PET-MAD-S 1.6 (machine-learned potential) predicts that tetragonal Hf₄N₄Ti(001) surface (I4/m) (9.0 Å film) has a surface energy of 1.72 J/m2.
DFT-PBEsol gives rhombohedral chromium gallium carbide(112̄0) surface (R3̄m) (7.1 Å film) a surface energy of 2.59 J/m2.
HISS gives monoclinic CoNiW₂(010) surface (C2/m) (8.3 Å film) (remark: doubtful: it includes the strain energy of another functional's geometry) a surface energy of 2.71 J/m2.
DFT-HSE06 predicts that the (101) surface of Ba9In4 (I4/m) (10.8 Å film) (remark: doubtful: it includes the strain energy of another functional's geometry) has a surface energy of 0.31 J/m2.
DFT-HSE06 predicts that tetragonal LaMgRhSi₂(100) surface (I4̄m2) (10.3 Å film) (remark: doubtful: it includes the strain energy of another functional's geometry) has a surface energy of 1.51 J/m2.
vdW-DF-C09 gives rhombohedral AuBa₂Mg(112̄0) surface (R3m) (14.2 Å film) (remark: doubtful: it includes the strain energy of another functional's geometry) a surface energy of 0.72 J/m2.
DFT-HSE06 gives trigonal Ba₂Rh(112̄0) surface (P3̄m1) (11.1 Å film) (remark: doubtful: it includes the strain energy of another functional's geometry) a surface energy of 0.28 J/m2.
DFT-HSE06 predicts that tetragonal Al₄GaN₅(110) surface (I4/m) (13.7 Å film) has a surface energy of 2.31 J/m2.
DFT-r2SCAN gives α-cristobalite germanium(IV) oxide(101) surface (P4₁2₁2) (12.3 Å film) a surface energy of 0.82 J/m2.
BEEF-vdW gives tetragonal CaLaZn(100) surface (I4mm) (9.0 Å film) (remark: doubtful: it includes the strain energy of another functional's geometry) a surface energy of 0.86 J/m2.
r2SCAN+SOC predicts that tetragonal BaCaPt(100) surface (P4/nmm) (11.8 Å film) has a surface energy of 0.48 J/m2.
vdW-DF-C09 predicts that triclinic O₃VZn(001) surface (P1̄) (10.0 Å film) (remark: doubtful: it includes the strain energy of another functional's geometry) has a surface energy of 0.67 J/m2.
DFT-r2SCAN predicts that the (10-10) surface of In3PAs2 (P-3m1) (13.7 Å film) has a surface energy of 0.70 J/m2.
SCAN+rVV10 predicts that monoclinic IrSb₂(010) surface (P2₁/c) (9.8 Å film) (remark: doubtful: it includes the strain energy of another functional's geometry) has a surface energy of 1.42 J/m2.
r2SCAN+rVV10 predicts that the (101) surface of NbNi (P4/mmm) (13.2 Å film) (remark: doubtful: it includes the strain energy of another functional's geometry) has a surface energy of 2.66 J/m2.
DFT-r2SCAN predicts that tetragonal FeGaHf₄(101) surface (P4/mcc) (8.3 Å film) has a surface energy of 2.04 J/m2.
SevenNet-l3i5 (machine-learned potential) gives the (10-10) surface of CrNi5 (P-62m) (14.7 Å film) a surface energy of 2.73 J/m2.
PET-OMAD-S (machine-learned potential) predicts that tetragonal cadmium carbodiimide(110) surface (I4̄2d) (6.9 Å film) has a surface energy of 0.27 J/m2.
DFT-PBEsol predicts that tetragonal InNi₂Sc₂(100) surface (P4/mbm) (10.6 Å film) has a surface energy of 1.60 J/m2.
DFT-r2SCAN predicts that the (001) surface of V2Al3 (P4132) (10.0 Å film) has a surface energy of 1.79 J/m2.
DFT (LDA) predicts that the (10-10) surface of NiPo (P63/mmc) (14.4 Å film) (remark: doubtful: it includes the strain energy of another functional's geometry) has a surface energy of 0.81 J/m2.
r2SCAN+rVV10 gives the (100) surface of Sr2MnO3F (P4/nmm) (3.8 Å film) (remark: not the ground state; doubtful: it includes the strain energy of another functional's geometry) a surface energy of 0.98 J/m2.
DFT-r2SCAN predicts that monoclinic Ag₂Au₃In(001) surface (P2/m) (19.2 Å film) has a surface energy of 0.78 J/m2.
DFT-HSE06 gives tetragonal Au₄HfMn(101) surface (P4/mmm) (9.6 Å film) (remark: doubtful: it includes the strain energy of another functional's geometry) a surface energy of 1.64 J/m2.
DFT-r2SCAN gives the (010) surface of Rb2In2As2O (C2/m) (10.7 Å film) a surface energy of 0.55 J/m2.
DFT-HSE06 gives orthorhombic PdTa₃(100) surface (Cmmm) (8.6 Å film) (remark: doubtful: it includes the strain energy of another functional's geometry) a surface energy of 2.71 J/m2.
MACE-MPA-0 (machine-learned potential) predicts that tetragonal MgPd₄Pt₄(100) surface (I4/mmm) (8.3 Å film) has a surface energy of 1.83 J/m2.
EAM (force field) gives rhombohedral Ag₆Pt₇(101̄1) surface (R3̄m) (4.5 Å film) a surface energy of 1.68 J/m2.
DFT-HSE06 gives tetragonal Co₃Ni₂Si₅(110) surface (P4/mmm) (3.9 Å film) (remark: doubtful: it includes the strain energy of another functional's geometry) a surface energy of 1.01 J/m2.
DFT-r2SCAN predicts that MAX-phase CGaTi₂(101̄0) surface (13.2 Å film) has a surface energy of 2.75 J/m2.
DFT (LDA) predicts that cubic MgRh₂Si(110) surface (Fm3̄m) (4.2 Å film) (remark: doubtful: it includes the strain energy of another functional's geometry) has a surface energy of 1.68 J/m2.
r2SCAN+SOC predicts that the (100) surface of TiVW (P4/nmm) (10.8 Å film) (remark: doubtful: it includes the strain energy of another functional's geometry) has a surface energy of 2.65 J/m2.